InGa3P3As (Cm); r2SCAN; calculated band gap Eg 1.3 eV
CdCs2SeSO6 (R-3m), ordering with R-3m symmetry, 0% of pairs unlike; PBE0; calculated band gap Eg 5.4 eV